First-principles data

Ta at the Σ5 (001) twist grain boundary in fcc Rh, substituting for Rh, 1.38 solute atoms per nm²
functional: r2SCAN
shortest Ta-Rh distance: 2.63 Å
Bader charge of the Ta solute: 1.63 e
expansion normal to the boundary, relative to the clean one: 0.02 Å